At the HSE06 hybrid DFT level, K2Sn4SeS7 in P1 (remark: doubtful: the cells may differ in a second way, such as a distortion that only some of them made, so their differences needn't come from the stated change) shows a mixing enthalpy with respect to Cm KSn2Se4 and Cm KSn2S4 of 1.881 meV per atom.